First-principles data

According to r2SCAN ΔSCF on r2SCAN+rVV10 geometries, a C atom (bonded to H and 2 C) of intact adsorbed hexafluoroacetylacetone (enol) on OH-terminated amorphous HfO2 (6.7 OH nm⁻²) (coverage 0.84 per nm²) (remark: not checked against measurements; one small patch, and a learned potential made the glass; at best metastable, as a reacted form is lower; a bond of the surface opens) has a C 1s core-electron binding energy shift (ΔCEBE) relative to C bonded to H and 2 C in the free Hhfac molecule of -2.33 eV, an initial-state part of the C 1s shift (relative to C bonded to H and 2 C in gaseous Hhfac) of -0.92 eV and a final-state (screening) part of the C 1s shift (relative to C bonded to H and 2 C in gaseous Hhfac) of -1.41 eV.
According to r2SCAN ΔSCF on r2SCAN+rVV10 geometries, a C atom (in C3H8AlO2; bonded to H, O and 2 C) of the adsorbed product of the step O-AlMe(OiPr)* + H2O → O-Al(OH)(OiPr)* + CH4 (earlier: AlMe2(OiPr) monomer binds at O-H and loses Me as CH4) on (101)-oriented α-cristobalite SiO2 with a single-silanol surface concentration of 4.9 × 10¹⁴ cm⁻² (coverage 0.61 per nm²) (remark: not checked against measurements; the product may have lower forms) has a C 1s XPS chemical shift vs. C bonded to H, O and 2 C in gaseous dimethylaluminium isopropoxide of -0.18 eV, an initial-state part of the C 1s shift (relative to C bonded to H, O and 2 C in gaseous AlMe2(OiPr)) of 0.37 eV and a final-state (screening) part of the C 1s shift (relative to C bonded to H, O and 2 C in gaseous AlMe2(OiPr)) of -0.55 eV.